the Cl-for-Sc substitution at the coincidence-type interphase boundary between (111)-oriented Al3Sc and (0001)-oriented Ru (interfacial solute density of one atom per 0.87 nm², 3:13 surface cells in coincidence at 16.1°, ruthenium layer strained by 2.7% and 2.7%) was studied in RPBE (remark: not checked against measurements; an idealized interface, with no sites tried inside the Ru), where its segregation energy at the most stable site, relative to a substitutional site in bulk Al3Sc (negative = favorable segregation) equals -1.00 eV.
Si on the Sc site at the Σ11 (113)[1-10] symmetric tilt grain boundary in L1_2 Al3Sc (A = 1.11 nm² per solute) was studied in r²SCAN (remark: not checked against measurements), where its segregation energy at the most stable site, relative to a substitutional site in bulk Al3Sc (negative = favorable segregation) equals -1.36 eV.
Within r²SCAN, Si substituting for Al at the coincidence interface of Al3Sc(111) with Ta-terminated WC-type TaN(0001) (one solute atom per 0.87 nm², matched at 1:4 surface cells, rotated by 0°, TaN strained by -1.6% and -1.6%) (remark: not checked against measurements; an idealized interface, with no sites tried inside the TaN) is found to have a segregation energy at the most stable site, relative to a substitutional site in bulk Al3Sc (negative = favorable segregation) of -0.33 eV.
Cl replacing Al at the coincidence interface of Al3Sc(111) with O-terminated α-quartz SiO2(0001) (substitutional at the Al site under greatest compression, 0.87 nm² per solute, 3:4 supercell matching, rotation 30°, in-plane strain in SiO2 of 1.7% and 1.7%) was studied in r²SCAN (remark: not checked against measurements; an idealized interface, with no sites tried inside the SiO2; the partner has distorted; a lower structure may exist; the solute relaxes over 1 Å off that site), where its E_seg relative to a substitutional site in bulk Al3Sc (negative if bound) equals -3.15 eV.